Calculations on Al3BiO6 (space group #146) with SevenNet-0 (machine-learned potential) yield a C44 of 70.86 GPa, a Poisson's ratio (Voigt–Reuss–Hill average) of 0.276, a polycrystalline longitudinal sound velocity of 6.561 km/s, a v_t (polycrystal) of 3.649 km/s and a Debye temperature from elastic constants of 558.5 K. Calculations on Y3Si2Cl (space group #164) with PBEsol yield a DOS within ~0.2 eV of E_F of 0.339 states/eV per atom.